monoclinic SnPb<sub>2</sub>MgSe<sub>2</sub>S<sub>2</sub> in No. 8, superlattice period 1 + 1 by HSE06 => mean distance from Se to its 6 nearest neighbours 2.980 Å, mean distance from S to its 6 nearest neighbours 2.900 Å
monoclinic SnCdPb<sub>2</sub>Se<sub>2</sub>S<sub>2</sub> in No. 6, superlattice period 1 + 1 by r2SCAN => mean distance from Se to its 6 nearest neighbours 2.999 Å, mean distance from S to its 6 nearest neighbours 2.921 Å
monoclinic SnPb<sub>3</sub>Se<sub>4</sub> in No. 12 by HSE06 => mean distance from Se to its 6 nearest neighbours 3.067 Å
orthorhombic Pb<sub>4</sub>Ca<sub>2</sub>Te<sub>3</sub>Se<sub>3</sub> in No. 59, superlattice period 2 + 2 by HSE06 => mean distance from Se to its 6 nearest neighbours 3.116 Å